Computed values

formula; space group; system; functional; remark; result
TiMoAlC; P6₃mc; -; PBEsol; -; "elastic constant C33 316.1 GPa; elastic constant C44 142.4 GPa; Poisson's ratio (Hill average) 0.205; longitudinal speed of sound in a polycrystal 7.808 km/s; transverse speed of sound in a polycrystal 4.756 km/s; elastic Debye temperature 662.3 K"
TaW₃S₅Se₃; P1; neutral S vacancy (VS) (site 2 of 5), calculated in a cell of 24 atoms; HSE06+D3(BJ); doubtful: the average over energy may be far from the value at the Fermi level itself, and can even change the other way; density of states within about 0.4 eV of the Fermi level 0.089 states/eV per atom
Fe₈Si; I4/mmm; (110) surface plane, 10.3 Å thick film; vdW-DF-cx; doubtful: it includes the strain energy of another functional's geometry; surface energy 3.6 J/m²
Mg₃Zr₄; P6₃/m; -; EAM (force field); -; bulk modulus 94 GPa